MACE-MPA-0 (machine-learned potential) gives B2 Ge1 P2 Si3 (C2) a B0 of 113 GPa.

r²SCAN gives Ni5 Ta1 (Cmmm) a B0 of 234 GPa.

PET-OMAD-S+D3(BJ) (machine-learned potential) predicts that Ba2 Cd1 H6 (Fm-3m) has a B0 of 41 GPa.

PET-OMat-S (machine-learned potential) gives GaBiTe2 (R-3m) a B0 of 27 GPa.